Q: What does HISS give for the (001) surface of orthorhombic scandium(III) telluride (Sc₂Te₃) [Fddd] (6.1 Å slab)?
A: The theoretical energy band gap is 1.74 eV.

Q: What does r²SCANh give for tetragonal SnIn₂ZnAs₄ [I4̄2m]?
A: The theoretical largest spacing between adjacent energy levels near the Fermi level is 0.670 eV and the theoretical energy gap between occupied and unoccupied states is 0.670 eV.

Task: estimate the r²SCAN result for tetragonal Al₇Co₂Mn₆Ge [I4mm] (mid pair).
Answer: unit-cell edge length a 5.474 Å, length of lattice vector c 27.64 Å and closest separation of the Ge atom pair 3.642 Å

Task: estimate the HSE result for O substituting for N (site 2 of 2) in monoclinic TaTi₂Zr₃N₆ [C2/m] (1-in-18 replacement).
Answer: DOS near E_F (about ±0.4 eV) 0.322 states/eV per atom